Calculated properties

an O vacancy near the o-HfO$_2$(100)/a-Al$_2$O$_3$ interface (0.8 Å into the orthorhombic HfO2 from interface 1, at a site bonded to 1 Al + 2 Hf) was studied in HSE06 (remark: one site in one model; this method missed its lab check), where its vertical level for charge +1 → 0 above the VBM of orthorhombic HfO$_2$ equals 5.81 eV, its ionic relaxation energy in charge state 0 after a vertical transition from charge state +1 equals 1.16 eV, its vertical level for charge 0 → +1 above the VBM of orthorhombic HfO$_2$ equals 3.28 eV, its ionic relaxation energy in charge state +1 after a vertical transition from charge state 0 equals 1.37 eV and its mass-weighted structural difference between the equilibrium geometries in charge states +1 and 0 equals 4.2 amu^½ Å.